Crystal, Space group, Theory, Cell volume per atom [A^3/atom]
Ga2InAu2, "P63/mmc, #194", r2SCAN meta-GGA, 20.2